Simulation summary

crystal, symmetry, method, longest distance from C to its first shell of neighbours [Å]
Co5GaC2, "Immm, orthorhombic", DFT-PBEsol, 2.141